First-principles data

SnGe3RuP4 (space group P1) by PBEsol0 (remark: doubtful: it includes the strain energy of another functional's geometry) → mixing energy relative to Ge<sub>4</sub>RuP<sub>4</sub> and Sn<sub>4</sub>RuP<sub>4</sub> in the P1 structure 33.73 meV per atom